First-principles data

crystal & space group & system & method & result \\
\hline
MgIn2SnAs4 & I-42m & under biaxial strain of +0.5% in the (001) plane & r²SCAN & frequency of the lowest Γ-point optical mode (negative values denote imaginary frequencies) 61.40 1/cm \\
Ta4WV & P4/mmm & - & GGA-PBEsol & frequency of the lowest Γ-point optical mode (negative values denote imaginary frequencies) 50.45 1/cm \\
Ti3Co & P63/mmc & in the unit cell of Ti3Ga & PET-OMat-S (machine-learned potential) & frequency of the lowest Γ-point optical mode (negative values denote imaginary frequencies) -145.4 1/cm \\
TiSiC2 & P-4m2 & +1% uniaxial strain along [001] & MACE-MPA-0 (machine-learned potential) & frequency of the lowest Γ-point optical mode (negative values denote imaginary frequencies) 115.8 1/cm \\
monoclinic WP2 & - & - & GGA-PBEsol & frequency of the lowest Γ-point optical mode (negative values denote imaginary frequencies) 140.3 1/cm \\
SrRu2As2 & I4/mmm & - & r²SCAN & frequency of the lowest Γ-point optical mode (negative values denote imaginary frequencies) 92.79 1/cm \\
Ba3Sc4O9 & R-3 & - & r²SCAN & frequency of the lowest Γ-point optical mode (negative values denote imaginary frequencies) -58.19 1/cm; mean high-frequency relative permittivity 4.330; n∞ (orientational average) 2.081; linear birefringence (e-ray index minus o-ray index) 0.059 \\
Mg2Cd2ZnSe5 & I-4m2 & - & GGA-PBEsol & frequency of the lowest Γ-point optical mode (negative values denote imaginary frequencies) 36.40 1/cm \\
Ti3AuAl2 & P4/mmm & - & GGA-PBEsol & frequency of the lowest Γ-point optical mode (negative values denote imaginary frequencies) 90.79 1/cm; phonon-induced electrical resistivity parallel to the basal plane at 300 K 22.51 uOhm cm; c-axis electron-phonon resistivity at 300 K 44.97 uOhm cm; electron-phonon interaction constant lambda 0.423; electron mean free path at 300 K 4.311 nm \\
CaIrSn & P4/nmm & +1.5% biaxial strain in the (001) plane & GGA-PBEsol & frequency of the lowest Γ-point optical mode (negative values denote imaginary frequencies) 81.41 1/cm \\
BiSbO4 & I41/a & - & HISS & frequency of the lowest Γ-point optical mode (negative values denote imaginary frequencies) 63.75 1/cm \\
LiSbAs2 & I-42d & - & MACE-MPA-0 (machine-learned potential) & frequency of the lowest Γ-point optical mode (negative values denote imaginary frequencies) 39.14 1/cm \\
SrPbCu2As2 & P-3m1 & - & PET-OMat-S (machine-learned potential) & frequency of the lowest Γ-point optical mode (negative values denote imaginary frequencies) 46.33 1/cm \\
RbIrS2 & R-3m & - & MACE-MPA-0 (machine-learned potential) & frequency of the lowest Γ-point optical mode (negative values denote imaginary frequencies) -42.93 1/cm \\
Ba2SrSeO6 & Fm-3m & - & GGA-PBEsol & frequency of the lowest Γ-point optical mode (negative values denote imaginary frequencies) 29.04 1/cm; mean high-frequency relative permittivity 4.183; n∞ (orientational average) 2.045; linear birefringence (e-ray index minus o-ray index) 0.000 \\
NiPdAg2O4 & P2/m & +2% biaxial strain in the (001) plane & BEEF-vdW & frequency of the lowest Γ-point optical mode (negative values denote imaginary frequencies) 39.36 1/cm \\
LuCoSi & P4/nmm & - & r²SCAN & frequency of the lowest Γ-point optical mode (negative values denote imaginary frequencies) 101.4 1/cm \\
Pt2AuAl & P4/mmm & - & HSE & frequency of the lowest Γ-point optical mode (negative values denote imaginary frequencies) 94.51 1/cm \\
Nb2W5 & R-3m & biaxially strained by +1% in the (0001) plane, cell otherwise fixed & GGA-PBEsol & frequency of the lowest Γ-point optical mode (negative values denote imaginary frequencies) 137.5 1/cm \\
BaLaZn4 & P6/mmm & - & HSE12s & frequency of the lowest Γ-point optical mode (negative values denote imaginary frequencies) 41.00 1/cm \\
Ti2NiPdGa2 & P-6m2 & pressure: 12 GPa & GGA-PBEsol & frequency of the lowest Γ-point optical mode (negative values denote imaginary frequencies) 58.60 1/cm \\
Y2PtAu & P4/mmm & - & GGA-PBEsol & frequency of the lowest Γ-point optical mode (negative values denote imaginary frequencies) 59.91 1/cm; phonon-induced electrical resistivity parallel to the basal plane at 300 K 24.24 uOhm cm; c-axis electron-phonon resistivity at 300 K 26.13 uOhm cm; electron-phonon interaction constant lambda 0.767; electron mean free path at 300 K 3.975 nm \\
LaAs2O4Br & P4/mmm & - & LDA & frequency of the lowest Γ-point optical mode (negative values denote imaginary frequencies) -220.1 1/cm \\
Ba2SnI6 & C2/m & - & r2SCAN+rVV10 & frequency of the lowest Γ-point optical mode (negative values denote imaginary frequencies) -34.73 1/cm \\